{"compound": "N on S's site in free-standing monolayer WS2 (2H) under 4% biaxial tension", "method": "HSE06", "remark": "such values missed their lab check", "transition level above valence band (+1/0) [eV]": -0.11, "transition level below conduction band (+1/0) [eV]": 1.49, "transition level relative to the vacuum level (+1/0) [eV]": -5.99, "transition level above valence band (0/-1) [eV]": 0.81, "transition level below conduction band (0/-1) [eV]": 0.57, "transition level relative to the vacuum level (0/-1) [eV]": -5.07}
{"compound": "amorphous oxide with a metal composition of In:Ga:Zn = 2:1:2", "system": "O atom (bonded to 1 Ga and 2 Zn; 2.77 Å from the defect) at an O vacancy (charge +2; the missing O was bonded to 2 In and 1 Zn; nearest metals In at 2.1 Å, In at 2.4 Å, Zn at 2.7 Å, Ga at 3.1 Å and Zn at 3.4 Å)", "method": "LAK on r2SCAN geometries", "remark": "such values missed their lab check; a learned potential made the glass", "quadrupole coupling C_Q of ¹⁷O [MHz]": 4.37}